Calculated properties

Al0.5Ga0.5As0.625Sb0.375/MgS0.3125Se0.4375Te0.25 interface (substrate: InP(110))
functional: HSE06+SOC
remark: this method failed a lab check: barrier for electrons
electron barrier from the first layer into the second: 0.118 eV

β-Ga2O3/β-AlGaO3 interface (substrate: β-AlGaO3(010))
functional: a dielectric-dependent hybrid+SOC
electron barrier from the first layer into the second: 1.153 eV
calculated first layer's gap: 5.234 eV
calculated second layer's gap: 6.405 eV

GaAs0.8125P0.1875/AlP on GaAs(001)
functional: HSE06+SOC
electron barrier from the first layer into the second: -0.427 eV
hole barrier from the first layer into the second: 0.854 eV
calculated first layer's gap: 1.459 eV
calculated second layer's gap: 1.886 eV

In0.1875Al0.8125As0.125P0.875/In0.0625Al0.9375As0.625P0.375 interface (substrate: GaAs(001))
functional: HSE06+SOC
electron barrier from the first layer into the second: 0.102 eV
hole barrier from the first layer into the second: -0.134 eV
calculated first layer's gap: 2.012 eV
calculated second layer's gap: 1.980 eV

MgS/Mg0.875Cd0.125S interface (substrate: GaAs(001))
functional: HSE06+SOC
electron barrier from the first layer into the second: -0.295 eV
hole barrier from the first layer into the second: -0.189 eV
calculated first layer's gap: 4.534 eV
calculated second layer's gap: 4.050 eV

Al0.5625Ga0.4375As0.6875P0.3125/AlP0.25As0.75 interface (substrate: GaAs0.375P0.625(001))
functional: HSE06+SOC
electron barrier from the first layer into the second: -0.252 eV
hole barrier from the first layer into the second: 0.221 eV
calculated first layer's gap: 1.865 eV
calculated second layer's gap: 1.834 eV

Ga0.8125Al0.1875N/In0.1875Al0.6875Ga0.125N interface (substrate: GaN(0001))
functional: HSE06+SOC
electron barrier from the first layer into the second: 0.022 eV
calculated first layer's gap: 3.572 eV
calculated second layer's gap: 3.781 eV

In0.5Al0.0625Ga0.4375As0.75P0.25/InP0.625As0.375 interface (substrate: InP(110))
functional: HSE06+SOC
electron barrier from the first layer into the second: 0.029 eV
hole barrier from the first layer into the second: 0.077 eV
calculated first layer's gap: 0.871 eV
calculated second layer's gap: 0.977 eV